{"formula": "film of BaMoO3 (111) on Sb (0001)", "xc": "r2SCAN+rVV10", "work per unit area to separate the interface into two free surfaces [J m⁻²]": 1.31, "minimum distance across the interface d_min [Å]": 2.59, "V_CPD [eV]": -0.30}
{"formula": "film of WS2 (0001) on AgGaTe2 (103)", "xc": "r2SCAN+rVV10", "work per unit area to separate the interface into two free surfaces [J m⁻²]": 0.23, "minimum distance across the interface d_min [Å]": 2.69, "interface dipole Δ [eV]": -0.26}